First-principles data

| Formula | Space group | Method | Result |
|---|---|---|---|
| InMo2O7F | P2/c | r²SCAN | mean Bader charge (In) 2.18 e; mean Bader charge (Mo) 2.82 e; mean Bader charge (O) -1.01 e; mean Bader charge (F) -0.76 e |
| RbMnH3 | P63/mmc | r²SCAN | mean Bader charge (Rb) 0.80 e; mean Bader charge (Mn) 1.05 e; mean Bader charge (H) -0.62 e |
| SrGa2As2O7 | #155 | r²SCAN | mean Bader charge (Sr) 1.72 e; mean Bader charge (Ga) 1.95 e; mean Bader charge (As) 1.77 e; mean Bader charge (O) -1.31 e |
| La3YMg4 | #123 | r²SCAN | mean Bader charge (La) 0.62 e; mean Bader charge (Y) 0.94 e; mean Bader charge (Mg) -0.70 e |